Compound	Case	Functional	Result
[HfCl2(OH)4]²⁻ anion in water	octahedral, S = 0	B3LYP-D4/C-PCM with no outer waters	length of the Hf–Cl bond 2.655 Å; shortest hafnium–hydroxide bond length 2.048 Å; Hf–OH bond length (max) 2.072 Å
aqueous [HfCl2(OH)2(H2O)2] complex	geometry: distorted octahedral, multiplicity: 1	B3LYP-D4/C-PCM with no outer waters	length of the Hf–Cl bond 2.498 Å; Hf–O distance to the hydroxido ligand 1.968 Å; d_min(Hf–OH2) 2.315 Å; longest Hf–OH2 bond length 2.323 Å